Calculated properties

At the scalar-relativistic PBE0 level, the Na–Mn pair (neutral atoms, isolated) (lowest state found, referenced to the free atoms) (remark: not checked against measurements) shows an interaction energy at a separation of 1.6 Å of 5.723 eV, an interaction energy at a separation of 1.8 Å of 3.173 eV, an interaction energy at a separation of 2 Å of 1.836 eV, an interaction energy at a separation of 2.2 Å of 1.093 eV, an interaction energy at a separation of 2.4 Å of 0.533 eV and an interaction energy at a separation of 2.6 Å of 0.116 eV.

At the HSE06 + one-dimensional multiphonon theory level, S on Ge's site in diamond-cubic Ge (Fd-3m) (net spin 1 μB at charge +1 and 0 μB at charge 0) (remark: it has rearranged away from the named sites; one vibration describes it poorly; such values missed their lab check badly, and real capture can be far faster) shows a hole capture cross section by direct multiphonon emission at 300 K for the defect in charge state 0 of 5.9e-15 cm², a hole capture cross section by direct multiphonon emission at 150 K for the defect in charge state 0 of 4e-15 cm², a hole capture cross section by direct multiphonon emission at 450 K for the defect in charge state 0 of 5.8e-15 cm², a direct multiphonon hole capture coefficient at 300 K for the defect in charge state 0 of 1.1e-07 cm³/s and an apparent activation energy Eσ for hole capture at charge 0, from the cross-section near 300 K of 0.00 eV.